alpha-Zn₃BO₇P was studied in r2SCAN meta-GGA, where its O 2p orbital occupancy per atom equals 5.2 and its band center ε_2p − E_VBM of occupied O states equals -3.26 eV. Within HSE06 hybrid DFT, GaCdAgF₆ (space group P3̄1c) is found to have a computed band-gap energy of 3.7 eV. AuLiI₃ (space group P1̄) was studied in r2SCAN+rVV10, where its atomic volume equals 33 Å3/atom. Within r2SCAN meta-GGA, Zr₆MgSb₂ (space group P6̄2m) is found to have an optical dielectric constant (real part, 633 nm) of 0.22 and an imaginary part of the relative permittivity at 633 nm of 20. Within r2SCAN+rVV10, C₆H₁₈Cl₂N₂O₂Zn (space group P2₁) is found to have a N 2p orbital occupancy per atom of 2.1, a band center ε_2p − E_VBM of occupied N states of -6.22 eV, a H 1s orbital occupancy per atom of 0.7, a band center ε_1s − E_VBM of occupied H states of -5.04 eV, a Zn 3d orbital occupancy per atom of 10 and a band center ε_3d − E_VBM of occupied Zn states of -4.42 eV. TaHfCa₂P₄ (space group P2/m) was studied in r2SCAN meta-GGA, where its second-order elastic constant C44 equals 80.8 GPa, its second-order elastic constant C55 equals 80.9 GPa, its second-order elastic constant C66 equals 68.9 GPa, its second-order elastic constant C15 equals -26.7 GPa, its second-order elastic constant C25 equals 27.0 GPa and its second-order elastic constant C35 equals 0.0 GPa. RbTlPuF6 (space group P-31c) was studied in HSE06 hybrid DFT, where its computed band-gap energy equals 3.9 eV. EuB3O6 (space group C2/c) was studied in r2SCAN meta-GGA (remark: elastically unstable), where its second-order elastic constant C44 equals 74.6 GPa, its second-order elastic constant C55 equals 89.8 GPa, its second-order elastic constant C66 equals 17.0 GPa, its second-order elastic constant C15 equals 33.0 GPa, its second-order elastic constant C25 equals 16.3 GPa and its second-order elastic constant C35 equals 33.2 GPa.